Calculated properties

According to r2SCAN+rVV10, a cubic KBaHgSb(110) slab [#216] (film thickness 8.7 Å) has a conduction band minimum below the vacuum level of 2.5 eV.
At the r2SCAN level, an orthorhombic GaAl<sub>2</sub>As<sub>3</sub>(100) slab [#31] (film thickness 6.0 Å) shows a conduction band minimum below the vacuum level of 4.9 eV.
At the HSE03 level, a B1 zinc oxide(110) slab (film thickness 4.5 Å) shows a conduction band minimum below the vacuum level of 5.3 eV. In the lab, ZnO (phase not stated) shows an electron affinity of 4.1 eV (from conduction band level).
According to r2SCAN, a (100) film of BeZn<sub>2</sub>Te<sub>3</sub> (~8 Å slab cut parallel to the {110} planes of the cubic parent structure) has a conduction band minimum below the vacuum level of 3.1 eV.
According to TASK, a monoclinic FeSeS(010) slab [#14] (film thickness 8.3 Å) has a conduction band minimum below the vacuum level of 4.1 eV.
At the HISS+SOC level, a triclinic Sr<sub>2</sub>GeAsSb(100) slab [#2] (film thickness 13.5 Å) (remark: doubtful: this k-mesh is coarse for a metal) shows a conduction band minimum below the vacuum level of 2.9 eV.
According to WC, a sheet of monoclinic HfZrS<sub>3</sub>Se [#12] (3L) has a conduction band minimum below the vacuum level of 5.4 eV.
According to r2SCAN, a Se dopant on a Te site in a sheet of GeTe (germanium telluride) (x_Se = 11.1%) (remark: doubtful) has a conduction band minimum below the vacuum level of 3.7 eV.
At the vdW-DF-cx level, a sheet of Bi2O2ClBr [P4mm] (2 layers) shows a conduction band minimum below the vacuum level of 5.0 eV.
According to LDA, a trigonal CaBe<sub>2</sub>P<sub>2</sub>(11-20) slab [#164] (film thickness 9.3 Å) has a conduction band minimum below the vacuum level of 3.2 eV.
According to HSE12s+SOC, the (010) surface of In2SnTeO8 [Cmmm] (7.0 Å film) has a conduction band minimum below the vacuum level of 5.7 eV.
At the HSE06 level, the (010) surface of Ba2BiSbO6 [C2/m] (6.0 Å film) shows a conduction band minimum below the vacuum level of 2.4 eV.
According to r2SCAN, a rhombohedral Mg<sub>2</sub>Zn<sub>3</sub>Se<sub>2</sub>Te<sub>3</sub>(11-20) slab [#160] (film thickness 6.4 Å) has a conduction band minimum below the vacuum level of 3.3 eV.
At the HSE06+D3 level, a sheet of Hf2TiSe6 [P-31m] (4 layers) (remark: doubtful: the result may have an error that comes from the set-up or the analysis) shows a conduction band minimum below the vacuum level of 5.1 eV.
At the HISS level, a neutral Ge vacancy (site 2 of 2) in a sheet of GeAs2 (48-atom cell) shows a conduction band minimum below the vacuum level of 5.1 eV.
According to HISS, a sheet of monoclinic Hf<sub>4</sub>VS<sub>8</sub>Se<sub>2</sub> [#8] (layer number N = 1) (remark: doubtful: the reference from which the result counts may be unsound) has a conduction band minimum below the vacuum level of 5.6 eV.
According to HSEsol, a monoclinic Cd<sub>3</sub>O<sub>2</sub>S(010) slab [#9] (film thickness 5.7 Å) has a conduction band minimum below the vacuum level of 4.3 eV.
At the AM05 level, a rhombohedral InGa<sub>3</sub>PAs<sub>3</sub>(11-20) slab [#160] (film thickness 8.1 Å) shows a conduction band minimum below the vacuum level of 3.7 eV.
According to HSE06, a trigonal In<sub>2</sub>GaNSb<sub>2</sub>(11-20) slab [#156] (film thickness 6.2 Å) (remark: doubtful: this k-mesh is coarse for a metal) has a conduction band minimum below the vacuum level of 4.4 eV.
According to optB88-vdW, a trigonal GaAl<sub>2</sub>P<sub>3</sub>(10-10) slab [#157] (film thickness 11.6 Å) has a conduction band minimum below the vacuum level of 4.2 eV.
At the HSE06 level, Bi substituting for Pt (site 4 of 4) in a sheet of Pt4S3Se5 (8.33% Bi) (remark: doubtful) shows a conduction band minimum below the vacuum level of 4.7 eV.
According to TASK, a (100) film of Rb<sub>2</sub>AuCuTe<sub>2</sub> (about 8 Å thick, orientation given in the ordered crystal's axes, with thallium in place of the outermost rubidium) has a conduction band minimum below the vacuum level of 3.6 eV.
At the r2SCAN level, the (110) surface of InGeI3 [Cmcm] (12.4 Å film) (remark: doubtful: the cells may differ in a second way, such as a distortion that only some of them made, so their differences needn't come from the stated change) shows a conduction band minimum below the vacuum level of 3.8 eV.
According to r2SCAN+D3(BJ)+SOC, a sheet of TeSe2 [C2] (3 layers) has a conduction band minimum below the vacuum level of 4.0 eV.